Simulation summary

At the N12 level, VMoNi$_{14}$ (Imm2, orthorhombic) (remark: doubtful: it includes the strain energy of another functional's geometry) shows an energy of mixing from VNi7 and MoNi7 in the P-6m2 structure of -1.580 meV/atom.